Calculated properties

monoclinic CaCu2Sb2O4Se2 (C2/m, no. 12), substitutional Ge impurity at the Sb site (Ge(Sb)), 1-in-8 replacement | HISS | DOS within ~0.4 eV of EF: 0.198 states/eV per atom
monoclinic K4AgAuP2 (C2/m, no. 12), neutral K-site vacancy (V(K)), pure-element reservoirs, 32-atom supercell | DFT-HSE06 (remark: doubtful: it includes the strain energy of another functional's geometry) | formation energy: 1.51 eV